First-principles data

DFT-PBE predicts that the (0001) surface of Ni2In3 in P-3m1 (16.1 Å film) has a density of states within about 0.2 eV of the Fermi level of 0.412 states/eV per atom.

DFT-PBEsol gives CrB-type NiB a density of states within about 0.2 eV of the Fermi level of 0.282 states/eV per atom and a mean Fermi velocity of 4.798 10⁵ m/s.

DFT-PBE gives the (110) surface of W2MoSi6 in Fmmm (3.9 Å film) a density of states within about 0.2 eV of the Fermi level of 0.578 states/eV per atom.

DFT-PBEsol gives trigonal Ga₂NAs in P3m1 a density of states within about 0.2 eV of the Fermi level of 0.135 states/eV per atom.

DFT-PBEsol gives a thin (001)-oriented layer of Ba₂CuO₃ (ca. 13 Å thick, in the ordered crystal's own setting, outermost Ba sites occupied by Ca) (remark: doubtful) a density of states within about 0.2 eV of the Fermi level of 0.111 states/eV per atom.

DFT-PBEsol predicts that the (001) surface of Nb in Im-3m (4.9 Å film) has a density of states within about 0.2 eV of the Fermi level of 0.925 states/eV per atom.

DFT-PBEsol predicts that the (001) rock-salt NiH surface (slab thickness = 5.6 Å) (remark: doubtful) has a density of states within about 0.2 eV of the Fermi level of 0.623 states/eV per atom.

DFT (LDA) predicts that orthorhombic PbSiGe₂ in Pmn2₁ has a density of states within about 0.2 eV of the Fermi level of 0.125 states/eV per atom.

DFT-PBEsol gives the (100) surface of Hf4CN2 in I-4m2 (9.0 Å film) a density of states within about 0.2 eV of the Fermi level of 0.452 states/eV per atom.

AM05 gives a thin (110)-oriented layer of LiPd₂Sn (thickness ~9 Å, Hf replacing the outermost Sn atoms) (remark: doubtful) a density of states within about 0.2 eV of the Fermi level of 0.472 states/eV per atom.

DFT-PBE predicts that the (101̄1) rhombohedral Ni₂Cu₃ surface in R3̄m (slab thickness = 8.6 Å) has a density of states within about 0.2 eV of the Fermi level of 0.875 states/eV per atom.

DFT (LDA) gives the (010) orthorhombic RuWO₅ surface in Amm2 (slab thickness = 7.8 Å) a density of states within about 0.2 eV of the Fermi level of 0.213 states/eV per atom.